First-principles data

GeSn (P6_3mc, #186), (10-10) slab, film thickness: 15.0 Å, termination: H
functional: vdW-DF3-opt1
electron affinity: 4.48 eV

RbK2SnSb3 (Cm), (010) surface, 6.5 Å film
functional: HISS+SOC
electron affinity: 3.09 eV

S3Sn2Te, 2D form
functional: HISS
electron affinity: 5.26 eV

orthorhombic TlO4Cl (Pnma), (001) surface, 11.2 Å film
functional: r²SCAN
electron affinity: 2.25 eV

Tl2Cu2SnSe4 (Fmm2), (110) surface, 16.0 Å film
functional: HSE06
remark: doubtful: the cells may differ in a second way, such as a distortion that only some of them made, so their differences needn't come from the stated change
electron affinity: 4.36 eV

Se2Te (R-3m, #166), 2D form, 1 ML
functional: optPBE-vdW
electron affinity: 5.30 eV

Al3Ga2Sb5 (I-4m2, #119), (100) slab, 4.3-Å-thick slab
functional: LDA
electron affinity: 3.96 eV

TlNbOF4 (C2), (100) surface, 13.9 Å film
functional: PBEsol
electron affinity: 4.21 eV

MgO4Zn3 (I4/mmm, #139), (100) slab, 10.6-Å-thick slab
functional: mBEEF
electron affinity: 3.36 eV

CuIn2PSe2 (I-4m2, #119), (100) slab, 4.1-Å-thick slab
functional: r²SCAN
electron affinity: 4.13 eV

AgScSe2 (P2_12_12_1, #19), (100) slab, 4.0-Å-thick slab
functional: HSE06
electron affinity: 3.61 eV

In4Se3S (P2/m), sheet, 2 layers
functional: HSE06+D3
electron affinity: 4.28 eV

Ag2Cr2Se6Ti (P-31m, #162), (10-10) slab, 16.3-Å-thick slab
functional: r²SCAN
electron affinity: 5.00 eV

MoS7SeW3 (Pm, #6), 2D form, 1 ML
functional: HSE06@PBE
remark: doubtful
electron affinity: 3.50 eV

GeO4Ti (I-4m2, #119), (100) slab, 7.4-Å-thick slab
functional: PBEsol
electron affinity: 4.30 eV

CsCaI3 (R-3c), (10-10) surface, 5.0 Å film
functional: r²SCAN
electron affinity: 1.97 eV

Cd4HgSTe4 (R3m), (11-20) surface, 4.5 Å film
functional: HSE06
electron affinity: 3.27 eV

CdHg2S3 (Imm2), (100) surface, 4.1 Å film
functional: r²SCAN
electron affinity: 4.14 eV

Ag2Br6Mo (R-3, #148), 2D form, 2 ML
functional: HSE06
remark: doubtful
electron affinity: 6.58 eV

CrGeO4 (I4_1md, #109), (110) slab, 4.4-Å-thick slab
functional: r2SCAN+rVV10
electron affinity: 6.57 eV

CdKNaS4Sn (I-4, #82), (100) slab, 17.4-Å-thick slab
functional: HSE06
electron affinity: 3.76 eV

disilicon carbide (Si2C) (I4_1/amd, #141), (110) slab, 4.6-Å-thick slab
functional: PBEsol
electron affinity: 5.20 eV

GaInN3Y, (100) slab, thickness: approx. 11 Å, indexing: ordered cell, substitution: Sb for outermost N
functional: AM05
electron affinity: 3.75 eV

Cs2MnO4Rb (Imm2, #44), (100) slab, 15.7-Å-thick slab
functional: GAM
electron affinity: 1.96 eV

Br6CuPd (C2/m, #12), 2D form, 2 ML
functional: r2SCAN+D3(BJ)
electron affinity: 6.10 eV

K2Ti2O5 (C2/m), (010) surface, 3.8 Å film
functional: r2SCAN+D3(BJ)-ATM
electron affinity: 0.83 eV

double perovskite MnNiO6Sc2, (010) slab, 5.3-Å-thick slab
functional: PBEsol+U
remark: not the ground state
electron affinity: 4.56 eV

CdAs2 (Pna21), (110) surface, 9.9 Å film
functional: PBEsol+D3(BJ)
electron affinity: 3.67 eV

F6InTiTl (Cm, #8), (010) slab, 9.1-Å-thick slab
functional: HISS
electron affinity: 3.36 eV

BiO8SbSc2 (Cmmm, #65), (010) slab, 6.9-Å-thick slab
functional: HSE06
electron affinity: 5.89 eV

RbHgF2Br (P21/m), (110) surface, 3.9 Å film
functional: r²SCAN
electron affinity: 3.69 eV

F3InTl (C2/m, #12), (110) slab, 8.4-Å-thick slab
functional: HSEsol
electron affinity: 2.92 eV